DFT results

Task: estimate the DFT-r2SCAN result for an interstitial Rh atom in Si-rich hydrogenated amorphous silicon nitride (a-SiN:H) containing 13 at.% H (charge +1, mean over cells' lowest sites) (remark: this method missed its lab check; the glass is a bond-switching model).
Answer: d_min(Rh–X), X = any neighbouring atom 1.62 Å